| Crystal | Symmetry | Method | Raman shift of the strongest line [cm^-1] | Percentage contribution of the strongest mode to the total integrated Raman intensity | Raman efficiency of the strongest peak [×10⁻⁹ per cm per sr] | sum of the scattering efficiencies of all Raman lines [×10⁻⁹ per cm per sr] | Tr(ε<sub>∞</sub>)/3 |
|---|---|---|---|---|---|---|---|
| AlMg<sub>2</sub>BiO<sub>6</sub> | R3 | r2SCAN | 660 | 63 | 1800 | 2900 | 4.24 |